Computed values

Crystal  Symmetry  System  Method  Remark  net spin magnetization integrated over the cell [Bohr magnetons]  Maximum local spin moment [Bohr magnetons]
Fe3Al2Si3  P-1  Mo substituting for Al (13-fold site), 1 in 8  LMBJ  doubtful  1.001  0.556
La4MnOS6  P63mc  neutral S vacancy (3-fold site), 24-atom cell  optPBE-vdW  not the ground state; doubtful: the moment doesn't fit the electron count, so bands are partly filled on this k-mesh  9.606  4.029
triclinic Y3MnAlPS6  No. 1  well-separated dopants  PBEsol  not the ground state; doubtful: the moment doesn't fit the electron count, so bands are partly filled on this k-mesh  7.5  3.297
tetragonal CsNi2F6  No. 141  neutral fluorine vacancy defect (VF), calculated in a cell of 36 atoms  HSE12s  -  13  1.730
YRhZn4  F-43m  Hf substituting for Y, 1 in 4  LDA  doubtful  0.002  0.000
rhombohedral BiAlO3  R3c  V substituting for Al, 7.14% V  r2SCAN  -  2  1.609
chalcopyrite CuGaTe2  -  manganese substituting for copper (MnCu), 1 in every 8 substituted  PBEsol  -  4.074  3.813
rhombohedral Ba2BiTaO6  -  zinc substituting for bismuth (ZnBi), 1 in every 4 substituted  HSE06  doubtful  0.250  0.018